* InGaAl3P5 (R3m): PBEsol speed of sound (shear waves, polycrystal) 3.644 km s⁻¹, Debye temperature from elastic constants 435.6 K
* ordered Mg2Sn0.25Ge0.75 (Pm-3m): PET-OMAD-S (machine-learned potential) speed of sound (shear waves, polycrystal) 3.107 km s⁻¹, Debye temperature from elastic constants 363.1 K
* SnPb4SeTe4 (C2/m): PBEsol speed of sound (shear waves, polycrystal) 1.878 km s⁻¹, Debye temperature from elastic constants 195.7 K
* Ca2PdPt3 (R-3m): PBEsol speed of sound (shear waves, polycrystal) 2.288 km s⁻¹, Debye temperature from elastic constants 289.1 K
* MoPt2-type CrNi2 (Immm): PBEsol speed of sound (shear waves, polycrystal) 3.742 km s⁻¹, Debye temperature from elastic constants 568.1 K
* Nb3CON (Imm2): MACE-MPA-0 (machine-learned potential) (remark: doubtful: it relaxed to a cell whose proportions differ from the given one's by over 8%) speed of sound (shear waves, polycrystal) 3.163 km s⁻¹, Debye temperature from elastic constants 466.5 K
* ScZn2SbS5O (P1): MACE-MPA-0 (machine-learned potential) speed of sound (shear waves, polycrystal) 2.474 km s⁻¹, Debye temperature from elastic constants 309.4 K
* LiCu3O2 (P2): PBEsol speed of sound (shear waves, polycrystal) 1.383 km s⁻¹, Debye temperature from elastic constants 203.1 K
* Sr2Tl3GaP4 (Cm): PET-MAD-S 1.6 (machine-learned potential) speed of sound (shear waves, polycrystal) 2.297 km s⁻¹, Debye temperature from elastic constants 254.3 K
* SrLuAgSe3 (Cmcm): PBEsol speed of sound (shear waves, polycrystal) 1.749 km s⁻¹, Debye temperature from elastic constants 202.1 K
* Al3GaS2Se4 (Cm): MACE-MPA-0 (machine-learned potential) speed of sound (shear waves, polycrystal) 1.720 km s⁻¹, Debye temperature from elastic constants 189.2 K
* CdHg3Zn2Se6 (Cm): PBEsol speed of sound (shear waves, polycrystal) 1.583 km s⁻¹, Debye temperature from elastic constants 177.9 K
* Ba3SrCu4Sb4 (C2/m): SevenNet-l3i5 (machine-learned potential) speed of sound (shear waves, polycrystal) 1.812 km s⁻¹, Debye temperature from elastic constants 196.6 K
* Zr3VRu4 (Im-3m): SevenNet-0 (machine-learned potential) speed of sound (shear waves, polycrystal) 1.942 km s⁻¹, Debye temperature from elastic constants 256.3 K
* Al2AsSb (R3m): PBEsol speed of sound (shear waves, polycrystal) 2.870 km s⁻¹, Debye temperature from elastic constants 320.8 K
* Li2AlCoO4 (P2/m): PBEsol speed of sound (shear waves, polycrystal) 4.864 km s⁻¹, Debye temperature from elastic constants 803.4 K
* Cs2RbKI4 (Cmmm): HSE06 speed of sound (shear waves, polycrystal) 1.171 km s⁻¹, Debye temperature from elastic constants 102.3 K
* HfTi3Ge2 (Fmm2): PET-OMat-S (machine-learned potential) speed of sound (shear waves, polycrystal) 3.328 km s⁻¹, Debye temperature from elastic constants 425.1 K
* Ca2CoZnO2Se2 (P3m1): PBEsol (remark: not the ground state) speed of sound (shear waves, polycrystal) 2.585 km s⁻¹, Debye temperature from elastic constants 329.6 K
* ordered Ga0.375Al0.625Sb (R3m): PBEsol speed of sound (shear waves, polycrystal) 2.511 km s⁻¹, Debye temperature from elastic constants 270.8 K
* BeHgCdTe3 (Imm2): PBEsol speed of sound (shear waves, polycrystal) 1.678 km s⁻¹, Debye temperature from elastic constants 180.6 K
* Sr2Ca4Te3Se3 (C2/m): MACE-MPA-0 (machine-learned potential) speed of sound (shear waves, polycrystal) 2.481 km s⁻¹, Debye temperature from elastic constants 259.3 K
* CdTa2O6 (C2/m): PBEsol speed of sound (shear waves, polycrystal) 2.484 km s⁻¹, Debye temperature from elastic constants 349.7 K
* CrFe2ZnN (P4/mmm): PBEsol speed of sound (shear waves, polycrystal) 4.091 km s⁻¹, Debye temperature from elastic constants 620.3 K
* HfSi2GeO8 (Cmmm): PBEsol speed of sound (shear waves, polycrystal) 4.730 km s⁻¹, Debye temperature from elastic constants 741.8 K
* Cs2RbAuC4N4 (Cc): PBEsol speed of sound (shear waves, polycrystal) 1.090 km s⁻¹, Debye temperature from elastic constants 126.8 K
* Ca2AgAuP2 (C2/m): PET-MAD-S 1.6 (machine-learned potential) speed of sound (shear waves, polycrystal) 2.520 km s⁻¹, Debye temperature from elastic constants 303.2 K
* Pb2Cd2S3Te (Pm): HISS speed of sound (shear waves, polycrystal) 1.313 km s⁻¹, Debye temperature from elastic constants 141.8 K
* LiRhSe2 (R-3m): PBEsol speed of sound (shear waves, polycrystal) 2.040 km s⁻¹, Debye temperature from elastic constants 259.5 K
* Ra4SO3 (C2/m): PET-MAD-S 1.6+D3(BJ) (machine-learned potential) speed of sound (shear waves, polycrystal) 1.537 km s⁻¹, Debye temperature from elastic constants 170.3 K
* Sr4Te2BrCl3 (Cm): PET-OMat-S+D3(BJ) (machine-learned potential) speed of sound (shear waves, polycrystal) 1.877 km s⁻¹, Debye temperature from elastic constants 196.5 K
* RbTlGeCl5Br (Imm2): PBEsol speed of sound (shear waves, polycrystal) 1.353 km s⁻¹, Debye temperature from elastic constants 150.2 K